First-principles data

bare W(110), reaction C4H10N* → C4H9* + HN* at a full inhibitor layer of butylamine (bound by BuNH2 → C4H10N* + ½ H2; 6.1 per nm²), 1.48 nm² cell by r2SCAN+rVV10 => Bader atomic charge of the W atom taking part in the reaction, at the transition state 0.30 e, Bader atomic charge of the C atom taking part in the reaction, at the transition state -0.06 e, Bader atomic charge of the N atom taking part in the reaction, at the transition state -1.28 e